Computed values

Task: estimate the ωB97X-D3(BJ) result for gaseous POCl (name: chlorooxophosphorus).
Answer: zero-point energy 0.135 eV